Relaxed structures from a DFT study of these cases:
- the reaction Zr* + NMe3(g) → Zr(NMe3)* at a top Zr atom (originally bonded to 6 F; already out on the surface, 6.4 Å from its lattice site) on fluorinated monoclinic ZrO2(-111), with 18.0 F per nm²
- the reaction Zr(NMe3)* + 4 F* → Zr vacancy + ZrF4(NMe3)(g) at a top Zr atom (originally bonded to 6 F; already out on the surface, 6.4 Å from its lattice site) on fluorinated monoclinic ZrO2(-111), with 18.0 F per nm²
- the reaction Zr* + 4 F* → Zr vacancy + ZrF4(g) at a top Zr atom (originally bonded to 6 F; already out on the surface, 6.4 Å from its lattice site) on fluorinated monoclinic ZrO2(-111), with 18.0 F per nm²
- the reaction Zr* + 4 F* + NMe3(g) → Zr vacancy + ZrF4(NMe3)(g) at a top Zr atom (originally bonded to 6 F; already out on the surface, 6.4 Å from its lattice site) on fluorinated monoclinic ZrO2(-111), with 18.0 F per nm²
- a top Zr atom (originally bonded to 6 F; already out on the surface, 6.4 Å from its lattice site) carrying 1 NMe3 on fluorinated monoclinic ZrO2(-111), with 18.0 F per nm²

They can include metastable forms and reference structures, such as a clean host or a free molecule. Learned potentials proposed many of the starting structures, and made any amorphous part.

A slab (C3F48H9NO48Zr36), relaxed in r2SCAN+rVV10 with the first 48 atoms held:
145
Lattice="11.9703 0 0 -4.9808 11.1149 0 0 0 30" pbc="T T F"
F 9.416 1.998 6.005
F 3.769 5.708 6.004
F -1.879 9.416 6
F 6.556 1.361 6.582
F 0.907 5.067 6.582
F 7.224 8.771 6.582
F 2.499 2.951 6.812
F 8.819 6.657 6.812
F 3.168 10.36 6.813
F -0.054 2.424 6.918
F 6.268 6.127 6.92
F 0.618 9.832 6.919
F 1.662 0.015 7.116
F 7.983 3.722 7.116
F 2.332 7.427 7.116
F 10.669 0.321 7.457
F 5.018 4.027 7.457
F -0.633 7.733 7.457
Zr 9.733 2.516 7.792
Zr 4.082 6.221 7.793
Zr -1.568 9.925 7.79
O 4.276 0.652 7.855
O -1.375 4.358 7.854
O 4.945 8.062 7.856
Zr 6.382 0.217 8.083
Zr 0.73 3.923 8.081
Zr 7.05 7.628 8.082
Zr 3.832 2.529 8.253
Zr -1.818 6.235 8.253
Zr 4.502 9.94 8.254
F 8.421 0.907 8.529
F 2.77 4.612 8.528
F -2.88 8.319 8.529
Zr 0.496 0.382 8.725
Zr 6.815 4.087 8.724
Zr 1.165 7.793 8.724
F 1.828 2.098 8.913
F 8.149 5.802 8.914
F 2.499 9.507 8.915
O 5.924 2.207 8.965
O 0.273 5.912 8.964
O 6.593 9.617 8.966
O -0.662 2.122 9.224
O 5.658 5.827 9.225
O 0.008 9.533 9.225
O 8.57 3.279 9.473
O 2.92 6.984 9.473
O -2.73 10.69 9.473
O 3.835 2.963 10.228
O -1.804 6.633 10.203
O 4.53 10.42 10.177
O 6.658 0.278 10.535
O 7.339 7.619 10.513
O 1.02 3.922 10.576
O 0.226 0.306 10.825
O 6.555 4.007 10.82
O 0.891 7.697 10.845
Zr 6.221 9.413 11.111
Zr 5.513 2.053 11.161
Zr -0.062 5.732 11.161
O 4.916 7.862 11.202
O 4.241 0.459 11.281
Zr -0.253 2.346 11.308
Zr 6.025 6.067 11.341
O -1.381 4.154 11.357
Zr 0.382 9.788 11.35
Zr 8.631 3.571 11.465
Zr -2.695 10.959 11.54
O 9.742 1.759 11.62
O 4.084 5.43 11.602
Zr 2.962 7.249 11.555
O -1.572 9.138 11.58
Zr 8.426 0.162 11.723
Zr -2.869 7.572 11.751
Zr 2.795 3.854 11.888
O 2.423 9.355 12.006
O 1.773 1.867 12.136
O 8.089 5.57 12.108
O -3.993 9.367 12.317
O 7.36 2.038 12.374
O 1.701 5.675 12.385
O 5.121 10.284 12.626
O -1.183 6.634 12.672
O 4.527 2.889 12.76
F -0.211 2.583 13.39
O 6.039 6.464 13.403
O 0.478 10.177 13.426
O 3.45 7.684 13.566
O -2.265 11.056 13.64
F 8.948 3.751 13.69
O 8.09 0.06 13.91
O -3.243 7.455 13.891
O 2.357 3.664 14.012
F 0.821 7.572 13.992
O 0.196 0.075 14.165
Zr 7.663 5.575 14.207
Zr 2.202 9.238 14.151
Zr 1.51 1.642 14.293
F -0.088 5.059 14.317
O 6.572 3.838 14.408
Zr 7.792 2.11 14.525
F 6.234 8.832 14.603
Zr -3.569 9.46 14.604
Zr 5.242 10.843 14.571
Zr -1.217 6.949 14.653
Zr 4.568 3.506 14.805
F 5.882 1.349 14.936
O 3.968 5.398 14.946
Zr 1.811 5.603 14.899
O 9.759 1.628 14.991
Zr 4.812 7.228 15.143
O -1.494 8.922 15.061
F 3.449 1.753 15.237
Zr -0.672 10.777 15.158
F 3.972 9.382 15.447
F 9.4 5.616 15.462
F 6.65 6.262 15.819
F 2.586 7.343 15.797
F 1.154 9.771 15.811
F 0.363 2.193 15.912
F -2.922 11.054 15.912
F 0.138 6.613 16.127
F 8.035 8.704 16.324
F 8.207 2.847 16.372
F 1.838 4.573 16.485
F 5.856 11.084 16.556
F 4.962 3.307 16.661
F 4.428 0.034 17.018
Zr 10.38 2.086 16.979
F 4.884 7.55 17.013
F -1.297 3.931 17.335
H 1.815 1.598 17.795
H 1.286 3.241 18.227
F 9.197 1.31 18.253
H -4.483 10.822 18.331
C 1.321 2.203 18.549
N -0.055 1.7 18.773
C 0.02 0.264 19.134
H 6.007 10.989 19.296
H 1.888 2.127 19.482
H -0.659 3.511 19.678
C -0.629 2.449 19.919
H 0.613 0.154 20.048
H 10.337 2.089 20.13
H 0.001 2.299 20.801

A slab (C3F48H9NO48Zr36), relaxed in r2SCAN+rVV10 with the first 48 atoms held:
145
Lattice="11.9703 0 0 -4.9808 11.1149 0 0 0 30" pbc="T T F"
F 9.416 1.998 6.005
F 3.769 5.708 6.004
F -1.879 9.416 6
F 6.556 1.361 6.582
F 0.907 5.067 6.582
F 7.224 8.771 6.582
F 2.499 2.951 6.812
F 8.819 6.657 6.812
F 3.168 10.36 6.813
F -0.054 2.424 6.918
F 6.268 6.127 6.92
F 0.618 9.832 6.919
F 1.662 0.015 7.116
F 7.983 3.722 7.116
F 2.332 7.427 7.116
F 10.669 0.321 7.457
F 5.018 4.027 7.457
F -0.633 7.733 7.457
Zr 9.733 2.516 7.792
Zr 4.082 6.221 7.793
Zr -1.568 9.925 7.79
O 4.276 0.652 7.855
O -1.375 4.358 7.854
O 4.945 8.062 7.856
Zr 6.382 0.217 8.083
Zr 0.73 3.923 8.081
Zr 7.05 7.628 8.082
Zr 3.832 2.529 8.253
Zr -1.818 6.235 8.253
Zr 4.502 9.94 8.254
F 8.421 0.907 8.529
F 2.77 4.612 8.528
F -2.88 8.319 8.529
Zr 0.496 0.382 8.725
Zr 6.815 4.087 8.724
Zr 1.165 7.793 8.724
F 1.828 2.098 8.913
F 8.149 5.802 8.914
F 2.499 9.507 8.915
O 5.924 2.207 8.965
O 0.273 5.912 8.964
O 6.593 9.617 8.966
O -0.662 2.122 9.224
O 5.658 5.827 9.225
O 0.008 9.533 9.225
O 8.57 3.279 9.473
O 2.92 6.984 9.473
O -2.73 10.69 9.473
O 3.826 2.969 10.218
O -1.801 6.642 10.203
O 4.532 10.407 10.192
O 6.643 0.246 10.514
O 1.009 3.914 10.544
O 7.344 7.65 10.51
O 0.226 0.297 10.829
O 6.552 4.014 10.835
O 0.892 7.708 10.838
Zr -0.06 5.716 11.145
Zr 6.216 9.418 11.115
Zr 5.511 2.054 11.151
O 4.921 7.869 11.217
O 4.24 0.459 11.311
Zr -0.261 2.352 11.299
Zr 6.03 6.067 11.317
Zr 0.383 9.781 11.338
O -1.378 4.151 11.367
Zr 2.953 7.231 11.529
Zr -2.69 10.975 11.529
O 9.741 1.739 11.626
Zr 8.622 3.568 11.551
O 4.087 5.437 11.58
O -1.582 9.144 11.569
Zr 8.418 0.173 11.728
Zr -2.863 7.564 11.746
Zr 2.796 3.861 11.878
O 2.438 9.35 12.02
O 1.767 1.886 12.121
O 8.082 5.625 12.071
O 7.303 1.976 12.316
O 1.699 5.673 12.318
O -3.99 9.372 12.356
O 4.505 2.92 12.744
O -1.162 6.64 12.678
O 5.149 10.289 12.682
F -0.247 2.55 13.398
O 6.016 6.4 13.398
O 0.463 10.09 13.428
O 3.477 7.649 13.555
O -2.294 11.004 13.649
O 8.788 3.73 13.683
O 8.13 0.076 13.931
O -3.235 7.435 13.916
O 2.363 3.698 14.047
F 0.888 7.523 14.072
Zr 2.221 9.24 14.132
Zr 7.74 5.464 14.178
O 0.196 0.063 14.272
Zr 1.474 1.687 14.312
F -0.038 5.058 14.347
Zr 7.754 2.165 14.512
Zr -3.524 9.455 14.522
O 6.488 3.853 14.569
Zr -1.188 6.919 14.65
F 6.293 8.806 14.574
Zr 5.259 10.832 14.607
F 5.716 1.348 14.68
Zr 4.529 3.422 14.836
F 9.825 1.641 14.999
O 3.992 5.361 15.04
Zr 4.854 7.138 14.973
Zr 1.828 5.555 15.063
O -1.499 8.881 15.086
Zr -0.658 10.766 15.141
F 3.386 1.68 15.247
F 4.004 9.324 15.395
F 9.426 5.63 15.521
F 6.698 6.281 15.79
F 1.19 9.776 15.798
F 2.699 7.3 15.871
F 0.696 2.268 15.955
F -2.851 10.871 15.959
F 0.14 6.59 16.186
F 7.68 2.015 16.41
F 7.915 8.738 16.487
F 5.931 10.51 16.616
F 4.802 3.205 16.713
F 1.886 4.609 16.677
F 4.498 0.025 17.003
F 5.173 7.798 16.984
H 1.171 0.739 17.766
Zr 6.493 9.002 18.036
H -2.309 9.942 17.991
C 0.89 0.636 18.809
H -0.138 0.972 18.946
C -2.584 9.86 19.036
F 7.193 7.56 19.054
F 5.16 9.725 19.178
N -3.977 10.332 19.229
H 1.555 1.255 19.418
H -2.509 8.826 19.369
H -1.9 10.484 19.619
C -4.311 10.228 20.67
H 6.657 10.61 20.844
H 7.711 9.186 20.98
H -3.59 10.812 21.248

A slab (C3F48H9NO48Zr36), relaxed in r2SCAN+rVV10 with the first 48 atoms held:
145
Lattice="11.9703 0 0 -4.9808 11.1149 0 0 0 30" pbc="T T F"
F 9.416 1.998 6.005
F 3.769 5.708 6.004
F -1.879 9.416 6
F 6.556 1.361 6.582
F 0.907 5.067 6.582
F 7.224 8.771 6.582
F 2.499 2.951 6.812
F 8.819 6.657 6.812
F 3.168 10.36 6.813
F -0.054 2.424 6.918
F 6.268 6.127 6.92
F 0.618 9.832 6.919
F 1.662 0.015 7.116
F 7.983 3.722 7.116
F 2.332 7.427 7.116
F 10.669 0.321 7.457
F 5.018 4.027 7.457
F -0.633 7.733 7.457
Zr 9.733 2.516 7.792
Zr 4.082 6.221 7.793
Zr -1.568 9.925 7.79
O 4.276 0.652 7.855
O -1.375 4.358 7.854
O 4.945 8.062 7.856
Zr 6.382 0.217 8.083
Zr 0.73 3.923 8.081
Zr 7.05 7.628 8.082
Zr 3.832 2.529 8.253
Zr -1.818 6.235 8.253
Zr 4.502 9.94 8.254
F 8.421 0.907 8.529
F 2.77 4.612 8.528
F -2.88 8.319 8.529
Zr 0.496 0.382 8.725
Zr 6.815 4.087 8.724
Zr 1.165 7.793 8.724
F 1.828 2.098 8.913
F 8.149 5.802 8.914
F 2.499 9.507 8.915
O 5.924 2.207 8.965
O 0.273 5.912 8.964
O 6.593 9.617 8.966
O -0.662 2.122 9.224
O 5.658 5.827 9.225
O 0.008 9.533 9.225
O 8.57 3.279 9.473
O 2.92 6.984 9.473
O -2.73 10.69 9.473
O 3.828 2.951 10.21
O -1.813 6.646 10.204
O 4.528 10.387 10.196
O 6.65 0.238 10.498
O 0.983 3.902 10.509
O 7.342 7.646 10.53
O 0.228 0.296 10.832
O 6.55 4 10.831
O 0.886 7.717 10.835
Zr 5.546 2.021 11.092
Zr -0.086 5.722 11.133
Zr 6.224 9.419 11.129
O 4.25 0.472 11.329
Zr -0.275 2.341 11.297
Zr 6.028 6.061 11.332
O 4.932 7.861 11.277
O -1.385 4.143 11.39
Zr 0.381 9.771 11.35
O 4.071 5.424 11.547
Zr 2.952 7.224 11.538
Zr -2.687 10.975 11.546
O 9.722 1.74 11.609
Zr 8.613 3.563 11.556
O -1.581 9.149 11.577
Zr 8.429 0.156 11.743
Zr 2.739 3.885 11.805
Zr -2.868 7.564 11.773
O 2.45 9.331 12.028
O 1.765 1.9 12.11
O 8.082 5.615 12.077
O 1.678 5.668 12.239
O 7.279 1.955 12.327
O -3.974 9.384 12.368
O 4.54 2.997 12.693
O -1.158 6.637 12.684
O 5.169 10.33 12.674
F -0.263 2.485 13.401
O 5.971 6.25 13.424
O 0.459 10.076 13.429
O 3.431 7.552 13.6
O 8.725 3.694 13.688
O -2.263 11.086 13.679
O 8.118 0.048 13.929
O -3.249 7.398 13.923
O 2.381 3.719 13.977
F 0.893 7.482 14.107
Zr 2.207 9.197 14.129
Zr 7.726 5.447 14.202
Zr 1.481 1.683 14.32
F 0.015 5.034 14.334
O 0.221 0.037 14.36
F 6.221 8.745 14.447
Zr 7.744 2.103 14.527
F 5.639 1.363 14.589
Zr 4.529 3.381 14.601
Zr -3.524 9.426 14.589
Zr 5.263 10.784 14.643
Zr -1.175 6.88 14.665
O 6.48 3.783 14.772
F 9.804 1.611 15.02
Zr 4.854 7.098 15.064
O -1.482 8.839 15.058
O 4.035 5.241 15.183
Zr 1.851 5.503 15.159
Zr -0.663 10.732 15.189
F 3.388 1.851 15.406
F 3.944 9.291 15.369
F 9.449 5.571 15.504
F 6.707 6.247 15.798
F 1.151 9.682 15.802
F 0.693 2.316 15.927
F 2.736 7.207 15.957
F -2.7 10.833 16.002
F 0.158 6.518 16.207
F 7.605 1.781 16.408
F 7.824 8.754 16.351
F 5.825 10.416 16.59
F 1.897 4.51 16.737
F 4.71 0.266 16.93
F 5.212 7.846 16.9
H 11.08 1.426 17.664
H 8.983 0.337 18.035
Zr 6.524 9.084 18.25
F 7.395 7.425 18.631
C 11.354 1.29 18.706
H 0.463 1.17 18.777
F -3.865 10.024 18.806
C 9.229 0.24 19.092
N 10.687 0.096 19.256
H -0.921 2.183 19.265
F 5.155 8.595 19.507
H 3.747 10.482 19.505
H 8.874 1.141 19.604
C 11 0.009 20.696
H -4.874 11.022 20.821
H 5.515 10.261 21.125
H 10.665 0.917 21.209
